DFT results

1. RuPb2 in P4/mmm: PBEsol+DMFT largest screened d-shell local moment in the paramagnetic phase 0.230 μ_B, maximum instantaneous local moment of a d shell 1.500 μ_B, QP mass enhancement 1.198